Computed values

Formula	Symmetry	System	Method	Remark	Magnetization M [Bohr magnetons per atom]	experimental value
MnGeSb$_{2}$O$_{8}$	Cmmm	-	optB88-vdW	not the ground state	0.40	-
MnB$_{4}$	Immm	-1.2% equibiaxial strain in (100)	DFT-PBEsol	-	0.11	-
MnPdSeS3	Cm	+0.8% uniaxial strain along [010]	DFT (LDA)	-	0.45	-
α-Fe$_{2}$O$_{3}$	R$\bar{3}$c	5 GPa	DFT-PBEsol	-	0.40	Fe2O3 (α (hematite), R-3c) at ambient pressure: saturation moment per atom = 0.002 μB (in a saturating field, along perpendicular to [111], weak ferromagnetic moment of canted antiferromagnet)
MnCoTiSi2	I-4m2	-	DFT-r2SCAN	-	0.88	-
Cs$_{2}$NpBr$_{6}$	Fm$\bar{3}$m	-	DFT-r2SCAN	not the ground state	0.33	-
NpPd2Si2	I4/mmm	+1.2% biaxial strain in the (110) plane	DFT (LDA)	not the ground state	0.74	-
C$_{4}$H$_{16}$Cl$_{4}$FeN$_{2}$	P2$_{1}$/c	2 GPa	rVV10	-	0.15	-
TiAg	Pm$\bar{3}$m	same cell size and shape as TiRu	WC	doubtful	0.32	-
MnNiGa$_{4}$	P4/mmm	-	WC	-	0.39	-
TiVFeCo	F$\bar{4}$3m	-	DFT-PBEsol	-	0.42	-
CuMn$_{2}$O$_{4}$	Fd$\bar{3}$m	moments aligned in the same direction	DFT-HSE06	-	0.71	-
Mg$_{3}$MnN$_{2}$O	P4/mmm	-	r2SCAN+SOC	-	0.45	-
LaScPtFeZn$_{4}$	Amm2	-	DFT-r2SCAN	-	0.26	-
RuTi$_{2}$O$_{6}$	P312	same cell size and shape as TaTi$_{2}$O$_{6}$	DFT-r2SCAN	-	0.22	-
AgNiF$_{4}$	P2$_{1}$/c	AFM ↑↓↑↓	DFT-PBEsol	-	0.00	-
FeMnO$_{3}$	P2$_{1}$/m	4 GPa	DFT-PBEsol	-	1.40	-
VSn$_{3}$Se$_{8}$	P$\bar{3}$m1	-	r2SCAN+SOC	-	0.10	-
Rb$_{2}$CuMnCl$_{6}$	P$\bar{3}$m1	-	mBEEF	-	0.56	-
Mn$_{2}$GeSe$_{4}$	I$\bar{4}$2m	-0.8% uniaxial strain parallel to [001]	DFT-HSE06	-	0.00	-
MnCoIn	I4mm	-	DFT (LDA)	-	1.43	-
TiAg$_{2}$Pt	P4/mmm	-	vdW-DF-C09	-	0.27	-
CaGdIrPt	Amm2	-	PBE0	-	1.75	-
BaNiTe2O8	R-3	spins 120° spiral	PBEsol0	-	0.00	-
U$_{2}$N$_{3}$I$_{3}$	Pm	-	LDA+U	-	0.08	-
FePO$_{4}$	I4$_{1}$/a	6 GPa	DFT-PBEsol	-	0.83	-
ordered ZrVS$_{0.5}$Se$_{3.5}$	P3m1	-	r2SCAN+D3(BJ)	-	0.17	-
CaMnO$_{2}$	P4/mmm	AFM ↑↓↑↓	DFT-PBEsol	-	0.00	-
cubic Mn$_{3}$Ga	Fm$\bar{3}$m	+3% biaxial strain in (111), no Poisson relaxation	r2SCAN-L	-	0.00	Mn3Ga (cubic D0_3, Fm-3m): saturation moment per atom = 0.133 μB (film, 300 K, on V-buffered MgO, possible atomic disorder)
ErZrCo$_{2}$	P4/mmm	-	DFT-HSE06	-	1.12	-
Nd$_{2}$CuO$_{4}$	I4/mmm	4.5 GPa	r2SCAN-L	-	0.83	-
Li2CoCrO4	C2/m	+1% uniaxial strain along [001]	DFT-PBEsol	-	0.00	-